Computed values

compound; space group; system; method; remark; result; measured
Bi4Sb3Br21; R3; -; r2SCAN+rVV10; -; volume 33.5 A^3/atom; -
ordered Mg0.4Cd0.2Zn0.4S; Pmm2; -; HSE06 hybrid DFT; -; calculated smallest direct gap 3.16 eV; -
LiNiCuSn; F-43m; -; r2SCAN+rVV10; -; "shear modulus 36 GPa; elastic modulus 97 GPa"; -
pyrochlore Ho2Hf2O7; -; -; r2SCAN meta-GGA; -; bulk modulus B0 187 GPa; -
Li3In17N18; Cm; -; r2SCAN meta-GGA; -; calculated bandgap 0.23 eV; -
Zr4N5; Cmcm; -; r2SCAN meta-GGA; -; volume 12.6 A^3/atom; -
TiCuSi; P4/nmm; -; r2SCAN meta-GGA; -; E_f -0.56 eV/atom; -
W4SiB4; Immm; hydrogen at an interstitial site; r2SCAN meta-GGA; -; H-induced change in net cell magnetic moment (one atom added) 0.00 Bohr magnetons; -
Zr2Cu2As3(01-18) surface; R-3m; -; r2SCAN meta-GGA; -; WF 4.24 eV; -
Ba2RuGe3; P-62m; -; r2SCAN meta-GGA; -; total magnetic moment per atom 0.00 μB per atom; -
BaSb2O4; C2/m; -; HSE06 hybrid DFT; -; "calculated smallest direct gap 4.31 eV; calculated band gap including spin-orbit coupling 4.17 eV"; -
Li2MgSn2Se4; R3m; -; r2SCAN+rVV10; -; "crystal density 4.84 g/cc; formation energy with respect to competing phases 63 meV atom⁻¹; energy of cohesion 3.48 eV/atom"; -
Ba4Sb2Te(100) surface; I-42d; -; r2SCAN+rVV10; -; ionisation energy 3.67 eV; -
Ru2Ta3O10; P42/mnm; -; r2SCANh; -; "calculated smallest direct gap 1.08 eV; crystal density 8.90 g/cc; formation energy with respect to competing phases 20 meV atom⁻¹"; -
Ge2Si5H2; Cm; -; r2SCAN+D4; -; "crystal density 2.51 g/cc; formation energy with respect to competing phases 37 meV atom⁻¹"; -
Sr2PBr; R-3m; rubidium-for-strontium substitution; the study of a defect (r2SCAN+rVV10, along one configuration coordinate); -; "room-temperature spectral width of the acceptor emission 0.32 eV; total Huang-Rhys (HR) factor of the defect centre 14.6"; -
Ag7V8O24; Pm; -; r2SCAN meta-GGA; the magnetic order is undecided; total magnetic moment per atom 0.02 μB per atom; -
CdZn3(OH)Se3Cl; P21/m; -; HSE06+D3; -; total magnetic moment per atom 0.00 μB per atom; -
GeSeS; P21/c; -; DD-RSH-CAM with spin-orbit coupling; -; calculated minimum direct energy gap less the fundamental gap with the dielectric-dependent range-separated hybrid DD-RSH-CAM 0.34 eV; -
Sc2WAl3(11-20) surface; R-3m; -; r2SCAN meta-GGA; -; WF 4.27 eV; -
HoPaO4; I41/amd; -; HSE06 hybrid DFT; 4f levels left out; calculated bandgap 4.46 eV; -
TaRh3Al2; P4/mmm; -; r2SCAN meta-GGA; -; "shear modulus 123 GPa; elastic modulus 314 GPa"; -
LuZnAsO; R-3m; -; the study of doping limits (r2SCAN+rVV10, against HSE06's band edges); -; "VBM-referenced Fermi energy at the hole-doping limit -1.03 eV; n-type pinning energy below the CBM 0.49 eV"; -
CdThSe3; Cmcm; -; r2SCAN+rVV10; -; "crystal density 7.57 g/cc; formation energy with respect to competing phases 24 meV atom⁻¹; energy of cohesion 4.65 eV/atom"; -
Ni13Rh2O16(10-14) surface; R-3m; on: cation; r2SCAN+U; -; "ΔE_ads(H2O) at a metal/metalloid cation site -1.11 eV; ΔE_ads(NH3) at a metal/metalloid cation site -1.61 eV; cation-site adsorption energy of H2O relative to that of NH3 0.50 eV"; -
Cr9Si2O15(CH3)2(BO3); P-1; -; r2SCAN+U+rVV10; -; E_f -1.98 eV/atom; -
Zr3Au2N2; R-3m; -; r2SCAN meta-GGA; -; "shear modulus 75 GPa; elastic modulus 197 GPa"; -
Ca10Sb2Te7; I-4m2; -; r2SCAN+rVV10; -; bulk modulus B0 40 GPa; -
Pb3CdS4; C2/m; -; r2SCAN+rVV10; -; volume 24.6 A^3/atom; -
ordered Mg0.75Hg0.25Te; I-42m; -; HSE06 hybrid DFT; -; calculated smallest direct gap 2.30 eV; -
orthorhombic silver gallium sulfide; -; -; r2SCAN+rVV10; -; "shear modulus 20 GPa; elastic modulus 55 GPa"; AgGaS2 (I-42d): shear modulus = 19 GPa, Young's modulus = 52 GPa
Sc3N2S; P63/mmc; -; r2SCAN meta-GGA; -; E_f -2.14 eV/atom; -